Simulation summary

Task: estimate the r2SCAN result for LaYSbS (#160).
Answer: volume 27.7 Å³ per atom

Q: What does r2SCAN+rVV10 give for the (010) surface of Cs4Te3S3 (P1)?
A: The surface energy is 0.25 J/m².

Q: What does r2SCAN give for K3NaZnP14 (#1)?
A: The energy of formation is -0.36 eV per atom.

Task: estimate the r2SCAN result for NdPdSb2 (#129).
Answer: density 8.22 g/cm³, energy above competing phases 20 meV/atom and states at Fermi level 0.61 per eV per atom

Task: estimate the DD-r2SCANH result for quartz-type BPO4 (#152).
Answer: excess of the least direct gap over the band gap by DD-r2SCANH 0.15 eV

Task: estimate the r2SCAN result for Si5As3H3 (P63).
Answer: density 2.45 g/cm³ and cohesive energy 3.57 eV/atom

Task: estimate the r2SCAN result for CaNi2O4 (#62).
Answer: shear modulus 65 GPa and Young's modulus 176 GPa

Q: What does r2SCAN give for FeW2O6 (#71)?
A: The largest atomic moment is 3.29 μB, the magnetisation is 0.00 T, the size of the spin polarisation at Fermi level is 0.00 % and the lead of parallel spins over the best other order is -11 meV per magnetic atom.

Task: estimate the HSE06 result for Cs4CdGa12Sb6P4 (#8).
Answer: computed least direct gap 0.87 eV

Q: What does r2SCAN+rVV10 give for Cd2SbI (I-42d)?
A: The density is 5.30 g/cm³, the energy above competing phases is 48 meV/atom and the cohesive energy is 1.99 eV/atom.

Task: estimate the r2SCAN+U result for Lu2BiGa3Mo2O12 (#142).
Answer: density 7.77 g/cm³ and energy above competing phases 24 meV/atom

Q: What does Boltzmann equation in the hybrid HSE06 give for B4As3P (#215) (temperature: 300)?
A: The mean lattice thermal conductivity in HSE06 at 300 K is 442.0 W/(m K), the lattice thermal conductivity in its worst direction at 300 K by the Boltzmann equation in HSE06 is 442.00 W/(m K), the ratio of the best direction's lattice thermal conductivity to the worst's at 300 K by the Boltzmann equation in HSE06 is 1.00, the mean width of the phonons, as a share of their frequency, at 300 K by the Boltzmann equation in HSE06 is 0.10 % and the share of the lattice thermal conductivity that is tunnelling between modes at 300 K by the Boltzmann equation in HSE06 is 0.00 %.

Q: What does a calculation of the electrons' pair interaction (RPA screening on LDA's bands, with Morel-Anderson retardation) give for Ti6Si2B (#189)?
A: The Coulomb repulsion μ* for phonons of 25 meV is 0.08.

Q: What does PBEsol give for AgTiS2 (#194)?
A: The bulk modulus is 83 GPa.

Task: estimate the HSE06 result for FeF4 (#88).
Answer: volume 13.9 Å³ per atom

Q: What does r2SCAN give for CsSiBS4 (I-4)?
A: The energy of formation is -0.96 eV per atom.

Q: What does r2SCAN give for the NaGa3N3H(010) surface (#36)?
A: The surface energy is 0.32 J/m².

Q: What does AMSET without the carriers' screening of phonons (r2SCAN's bands fitted to HSE06's, with spin-orbit coupling) give for AgIn(SeO4)2 (#12)?
A: The share of polar phonons in the pure crystal's scattering of holes at 900 K is 63 %, the ratio of the best axis's peak power factor with holes at 900 K by AMSET to the worst axis's at that doping is 5.1, the peak power factor with holes at 900 K by AMSET along the best axis is 0.3 μW/(cm K²), the conductivity with 10¹⁹ holes per cm³ at 900 K by AMSET is 0.00 S/cm and the mobility with 10¹⁹ holes per cm³ at 900 K by AMSET is 0.0 cm²/(V s).

Q: What does HSE06 give for Cu2O (Pn-3m)?
A: The strongest infrared line in HSE06 is 626 cm⁻¹, the strength of the strongest infrared line in HSE06 is 590 km/mol per formula unit, the strength per volume of all the infrared lines in HSE06 is 15.33 km/mol per Å³, the share of the strongest infrared line in the strength of all, in HSE06 is 98 % and the highest vibration at Γ, without the longitudinal shift, in HSE06 is 626 cm⁻¹.
When it is measured, the highest zone-centre phonon is 79 meV (Γ4- (Γ15-) mode).

Q: What does r2SCAN give for GaGe2As (#160)?
A: The net moment is 0.00 μB per atom.

Q: What does HSE06 give for Be5Te4Se (#82)?
A: The computed band gap is 2.76 eV.

Q: What does r2SCAN give for CsXeF5 (#62)?
A: The electronic permittivity by r2SCAN is 2.58.

Task: estimate the r2SCAN+rVV10 result for Rb2AuAs (#63).
Answer: energy of formation -0.59 eV per atom

Q: What does r2SCAN with independent particles and HSE06's gap give for Ba13GeO14 (P21/m) (gap: HSE06, wavelength: 589, thickness: 500)?
A: The spread of the onset of absorption between polarisations is 1.62 eV, the absorption coefficient at 589 nm is 2.85 per μm, the limiting solar efficiency of a film 500 nm thick is 26.5 % and the electronic permittivity by independent particles is 4.01.